Computed values

| formula | symmetry | theory | bulk modulus [GPa] |
|---|---|---|---|
| BaCa6Mg | #166 | r2SCAN | 16 |
| NbVWRu | #216 | r2SCAN | 254 |
| Sc3Fe4P4 | #71 | r2SCAN | 109 |
| Ba4Bi2O9 | P-1 | r2SCAN | 72 |